Crystal	Case	Theory	Remark	Ionisation energy of occupied level 2, counted from the highest, degenerate levels grouped [eV]	Ionisation energy of occupied level 3, counted from the highest, degenerate levels grouped [eV]	Ionisation energy of occupied level 4, counted from the highest, degenerate levels grouped [eV]	Ionisation energy of occupied level 5, counted from the highest, degenerate levels grouped [eV]	Ionisation energy of occupied level 6, counted from the highest, degenerate levels grouped [eV]	Ionisation energy of occupied level 7, counted from the highest, degenerate levels grouped [eV]
gaseous Sn(OH)(Me-amd)	name: (N,N'-dimethylacetamidinato)(hydroxo)tin	G0W0@ωB97X-D3(BJ)//ωB97X-D3(BJ)	not checked against measurements	8.5	10.2	10.4	11.4	12.1	13.0